Computed values

At the HSE06 level, Ti on Sn's site in rutile SnO2 in P42/mnm (charge +1, spin 1/2, about C2v symmetry, nucleus: Sn with 6 O at 2.06 to 2.09 Å, 4.2 Å from the atom with the most spin, mean of 4 alike) (remark: the isotropic part lacks core polarization) shows a principal ¹¹⁹Sn hyperfine value (smallest in size) of 7.19 MHz, a principal ¹¹⁹Sn hyperfine value (middle in size) of 8.14 MHz and a principal ¹¹⁹Sn hyperfine value (largest in size) of 8.42 MHz.